HSE06 predicts that the (001) surface of monoclinic nickel perrhenate (NiRe2O8) (C2/m) (terminated by O over Re, from the bulk band edges) has an electron affinity (EA) of 4.7 eV.

r2SCAN+rVV10 gives the (111) orthorhombic La3InTe6 surface (Cmc2_1) (terminated by La over Te, from the bulk band edges) an electron affinity (EA) of 3.9 eV.